[r²SCAN] CsCl-type rhodium aluminide: unit cell dimension a = 2.978 Å, density ρ = 8.170 g cm⁻³, mean nearest-neighbour (NN) spacing = 2.579 Å [experiment: a = 2.98 Å (CsCl type), density = 8.1 g/cm³ (X-ray)]
[GGA-PBE] LaSnPt2 [P4/mmm]: E_form = -0.74 eV per atom
[GGA-PBEsol] BiSbI6, 2D slab, -0.8% biaxial strain in its plane: lowest q = 0 optical phonon frequency ν_opt (minus sign if imaginary) = 27.78 cm⁻¹
[GGA-PBE] RbAuC2N2 [R-3, No. 148], -1.6% biaxial strain in the (0001) plane: unit cell dimension a = 7.889 Å, lattice constant c = 26.76 Å, density ρ = 3.465 g cm⁻³, mean nearest-neighbour (NN) spacing = 1.619 Å, shortest Rb–neighbor distance in the first coordination shell = 3.036 Å, distance from rubidium to the furthest atom in its first coordination sphere = 3.099 Å
[GGA-PBEsol] Cr3MnSe4 [P2/m], +1.2% uniaxial strain along [100]: DOS near E_F (about ±0.2 eV) = 0.723 states/eV per atom, spin polarization around the Fermi energy = -15.64 %, maximum site-projected spin moment = 3.466 Bohr magnetons, strain-induced change in total energy = 0.646 meV atom⁻¹, uniaxial tensile stress (negative in compression) = 1.202 GPa
[HSEsol] Cu2InAlO4 [C2/m, No. 12], +1% uniaxial strain along [100]: calculated lowest direct band-gap energy E_dir = 2.631 eV
[GGA-PBE] MgZnO2 [Cmmm, No. 65], -1.6% biaxial strain in the (001) plane: unit cell dimension a = 7.743 Å, lattice parameter b = 7.764 Å, lattice constant c = 3.350 Å, density ρ = 4.013 g cm⁻³, mean nearest-neighbour (NN) spacing = 1.963 Å, shortest O–neighbor distance in the first coordination shell = 1.953 Å
[GGA-PBE] monoclinic dicopper tin trisulfide, +2.4% biaxial strain in the (001) plane, other dimensions held: strain-induced change in total energy = 10.39 meV atom⁻¹, ⟨σ_∥⟩ (tension positive) = 3.351 GPa
[GGA-PBEsol] TlRbNiF4 [I4mm, No. 107] (remark: doubtful): directional harmonic mean hole mass ⟨1/m_h*⟩⁻¹ = 6.223 m_e
[PET-MAD-S 1.6 (machine-learned potential)] HfZrC2 [R-3m, No. 166], +1% biaxial strain in the (0001) plane: mean atomic volume = 13.0 Å^3/atom
[AM05] SrPbHf2O6 [I-42m, No. 121]: calculated lowest direct band-gap energy E_dir = 3.466 eV
[GGA-PBEsol] In2GaP3 [I-4m2, No. 119], -1% biaxial strain in the (001) plane: calculated lowest direct band-gap energy E_dir = 0.792 eV